Formula & Space group & Theory & Remark & net magnetic moment μ [Bohr magnetons per atom] \\
\hline
PtNaRbP$_{2}$ & Cmcm & GGA-PBE & - & 0.00 \\
ordered Hg$_{0.5}$Zn$_{0.5}$Te & I$\bar{4}$2d & r²SCAN+rVV10 & - & 0.00 \\
scheelite-type CaSeO$_{4}$ & - & GGA-PBE & - & 0.00 \\
Sn$_{2}$BiAgSe$_{4}$ & C2/m & HSEsol & - & 0.00 \\
NbSbTe$_{2}$ & P$\bar{3}$m1 & r²SCAN+rVV10 & the magnetic order is undecided & 0.00 \\
MgTeO$_{3}$ & P$\bar{3}$1m & GGA-PBE & - & 0.00 \\
NaFe2O4 & P2/m & r²SCAN & the magnetic order is undecided & 0.43 \\
HfLuN & P4/nmm & r²SCAN & - & 0.00 \\
BeTiGe & P6$_{3}$/mmc & r²SCAN & - & 0.00 \\
PdCoFe$_{2}$N & Pmma & r²SCAN & - & 1.56 \\
Mo$_{6}$CaSe$_{2}$S$_{6}$ & R$\bar{3}$ & r²SCAN & the magnetic order is undecided & 0.09 \\
V$_{2}$CuNa$_{2}$F$_{14}$ & P2$_{1}$ & r²SCAN+U+rVV10 & - & 0.00 \\